{"formula": "orthorhombic Zr5Si2Sb2", "sg": "#64", "xc": "r2SCAN meta-GGA", "volume [Å³/atom]": 20.9}